DFT results

## CdMgS₂ in No. 92
r2SCAN+rVV10 results
ρ_calc: 3.37 g/cm3
energy relative to competing phases: 66 meV per atom
crystal binding energy relative to isolated atoms: 3.50 eV atom⁻¹